{"compound": "the reaction HF* → F* + H* on Si-terminated C54-TiSi2(111)", "method": "r2SCAN+rVV10//rev-vdW-DF2", "remark": "the same calculation in rev-vdW-DF2 missed its lab check", "reaction barrier measured from the adsorbed reactant [eV]": 0.28, "transition-state energy referenced to the vapour-phase reactant [eV]": 0.05}
{"compound": "the reaction Ni(CH3C(O)CHC(CH2)O)* → Ni* + CH3C(O)CHC(CH2)O* on Ni(111)", "method": "optB88-vdW//rev-vdW-DF2", "remark": "the same calculation in rev-vdW-DF2 missed its lab check", "reaction barrier measured from the adsorbed reactant [eV]": 0.84}